Calculated properties

Q: What does WC give for a (100)-oriented Ti2PtSi2 surface (space group P4/mbm) (12.4 Å film) (remark: doubtful: it includes the strain energy of another functional's geometry)?
A: The surface energy is 2.30 J/m2.

Task: estimate the rev-vdW-DF2 result for a (001)-oriented WMo2Si6 surface (space group Fmmm) (13.6 Å film) (remark: doubtful: it includes the strain energy of another functional's geometry).
Answer: surface energy 2.50 J/m2

Q: What does PET-OMat-S (machine-learned potential) give for a (110)-oriented SrSbS2I surface (space group P21/m) (4.2 Å film)?
A: The surface energy is 0.11 J/m2.

Task: estimate the PBEsol result for a (11-20)-oriented GdGa2 surface (space group P6/mmm) (8.4 Å film).
Answer: surface energy 1.42 J/m2

Q: What does AM05 give for a (110)-oriented Sr2AgGa surface (space group P4/mmm) (10.8 Å film) (remark: doubtful: it includes the strain energy of another functional's geometry)?
A: The surface energy is 0.60 J/m2.

Task: estimate the r²SCAN result for the (100) surface of RhNi3 (space group I4/mmm) (3.5 Å film) (remark: doubtful: it includes the strain energy of another functional's geometry).
Answer: surface energy 2.40 J/m2

Task: estimate the PET-OMat-S (machine-learned potential) result for a (110)-oriented Y8C4Bi surface (space group C2/m) (3.5 Å film).
Answer: surface energy 0.85 J/m2

Q: What does TM give for a (010)-oriented Ba6PN2 surface (space group C2/m) (8.2 Å film) (remark: doubtful: it includes the strain energy of another functional's geometry)?
A: The surface energy is 0.33 J/m2.